{"formula": "Cr3S4", "case": "sheet", "xc": "DFT-LDA", "electronic density of states near the Fermi level (within about 0.2 eV) [states/eV per atom]": 0.519, "spin polarization near the Fermi level [%]": 47.38, "largest single-site spin moment (m_max) [Bohr magnetons]": 3.308}
{"formula": "WReO6", "case": "sheet", "xc": "DFT (PBEsol)", "remark": "doubtful", "electron work function [eV]": 6.91}
{"formula": "Al4AsPS3", "sg": "P-6m2, #187", "xc": "PET-OMAD-S (machine-learned potential)", "volume per atom [A^3/atom]": 19.1}
{"formula": "LaGe2TaO8", "sg": "I-4m2", "xc": "DFT (PBE)", "computed lowest direct band-gap energy E_dir [eV]": 2.995}
{"formula": "NaTlZn2F6", "sg": "Pmm2", "case": "at 5 GPa", "xc": "PET-OMat-S (machine-learned potential)", "volume per atom [A^3/atom]": 13.3}
{"formula": "NbMoAl4", "sg": "F222", "xc": "DFT (PBE)", "longest center-to-vertex distance in the Mo coordination polyhedron [Å]": 2.887}
{"formula": "Ba4Nb2O9", "sg": "P-3m1, #164", "xc": "HSE06@PBE", "computed E_gap [eV]": 4.86}
{"formula": "δ-vanadium nitride", "measured": "formation enthalpy -217.5 kJ/mol (298 K)", "xc": "DFT (PBE)", "E_f [eV/atom]": -1.24}
{"formula": "Mg16La6CrCd6", "sg": "Fm-3m, #225", "xc": "DFT (PBE)", "length of lattice vector a [Å]": 14.33}
{"formula": "CdAlS2F", "sg": "P4/mmm", "case": "on the lattice of PbAlS2F", "xc": "PET-MAD-S 1.6 (machine-learned potential)", "bulk modulus K [GPa]": 66}
{"formula": "Al3Cu2", "sg": "P-3m1, #164", "xc": "DFT (PBEsol)", "E_f [eV/atom]": -0.17}
{"formula": "HgSiSb2", "sg": "R3m, #160", "xc": "PET-OMAD-S (machine-learned potential)", "shear modulus (VRH average) [GPa]": 8.22, "VRH-averaged elastic modulus E [GPa]": 23.30, "elastic stiffness constant C11 [GPa]": 55.59, "elastic stiffness constant C12 [GPa]": 47.73, "elastic stiffness constant C13 [GPa]": 35.41, "elastic stiffness constant C33 [GPa]": 76.87}
{"formula": "NbMoSe3Te", "sg": "P3m1", "case": "+1% biaxial strain in the (0001) plane", "xc": "r²SCAN+D3(BJ)", "volume per atom [A^3/atom]": 22.8}
{"formula": "ordered Sc0.875Al0.125N", "sg": "P2/m, #10", "xc": "PET-OMat-S (machine-learned potential)", "shear modulus (VRH average) [GPa]": 145.8, "VRH-averaged elastic modulus E [GPa]": 350.8, "ν (Hill average)": 0.203, "longitudinal wave velocity of the polycrystalline aggregate [km/s]": 9.639, "transverse sound velocity vt of the polycrystalline aggregate [km/s]": 5.883, "θD from the mean sound velocity [K]": 865.1}
{"formula": "luzonite-type In0.25Ga0.75As", "xc": "DFT (PBEsol)", "volume per atom [A^3/atom]": 24.0}
{"formula": "RuCoNi2Si8", "sg": "P4mm, #99", "case": "(100) in-plane biaxial strain of -1.5%", "xc": "DFT (PBEsol)", "electronic density of states near the Fermi level (within about 0.4 eV) [states/eV per atom]": 0.282, "strain-induced change in total energy [meV per atom]": 5.931, "mean in-plane normal stress in the tension-positive convention [GPa]": -4.688}